Crystal  Symmetry  System  Method  Remark  Result  experimental value
AgCuZn2  R-3m  (11-20) surface, 5.5 Å film  vdW-DF-C09  -  WF 4.16 eV  -
L12 NbRu3  Pm-3m  Mn replacing Nb, 1 of 8 replaced  r2SCAN+rVV10  doubtful  substitution energy 1.21 eV  -
Ni-Au-In compound Ni3Au2In2  R-3m  (0001) surface plane, 6.7 Å thick layer  WC  -  WF 4.46 eV  -
HfZrV2Se8  C2/m  sheet, 2 layers  HSE06+D3(BJ)  -  calculated band-gap energy 0.00 eV  -
SrMg2F6 (strontium magnesium fluoride)  P-31m  (11-20) surface plane, 5.2 Å thick layer  GGA-PBEsol  -  ionisation energy 8.40 eV  -
double perovskite Ba2HoNbO6  -  Rb replacing Ba, 1 of 8 replaced  HSE  -  calculated width of the largest electronic gap close to E_F 4.407 eV; calculated HOMO-LUMO gap 0.000 eV; net μ_spin per cell 17 μ_B; largest atomic spin magnetic moment 3.917 μ_B  -
Ta-Nb-Ir compound TaNb3Ir5  Imm2  -  r²SCAN  doubtful: the cells may differ in a second way, such as a distortion that only some of them made, so their differences needn't come from the stated change  electronic density of states near the Fermi level (within about 0.4 eV) 0.581 states/eV per atom; E_mix (ref. Ta4Ir5 and Nb4Ir5, both I4/mmm) -2.684 meV per atom  -
Sr2IrO3 (strontium iridium oxide)  -  (100) slab, thickness: approx. 7 Å, indexing: ordered cell  optB88-vdW  -  electronic density of states near the Fermi level (within about 0.2 eV) 0.333 states/eV per atom  -
spinel GeCu2O4  I41/amd  Se replacing O, 1 of 16 replaced  GGA-PBEsol  doubtful: it relaxed to a cell whose proportions differ from the given one's by over 8%  net μ_spin per cell 0.162 μ_B; largest atomic spin magnetic moment 0.538 μ_B  -
Ba-Y-Ag compound BaYAg2  P4/mmm  (110) surface plane, 10.6 Å thick layer  GGA-PBEsol  -  WF 2.76 eV  -
NiCl2  P63mc  -  MS2  -  magnetization M 0.67 Bohr magnetons per atom  -
TaNb3Al12  P2/m  neutral Al vacancy (site 2 of 6), 32-atom cell, from the pure elements  GGA-PBEsol  -  formation enthalpy 2.82 eV  -
zinc-blende BeSe  -  -  r²SCAN  -  lattice parameter along the a axis 5.163 angstrom  a = 5.13 Å (sphalerite)
MnAs2F12  -  neutral F monovacancy (site 2 of 6) in a sheet, 45 atoms per supercell  GGA-PBEsol  -  calculated width of the largest electronic gap close to E_F 1.403 eV; calculated HOMO-LUMO gap 0.188 eV  -
ordered CsMg0.5Cd0.5P  P-4m2  Sb replacing Cd, 1 of 8 replaced  SOGGA  -  substitution energy 1.81 eV  -
Pd-Au-Bi compound Pd5Au4Bi  P4/mmm  (110) surface plane, 7.1 Å thick layer  r2SCAN+SOC  -  electronic density of states near the Fermi level (within about 0.2 eV) 0.586 states/eV per atom  -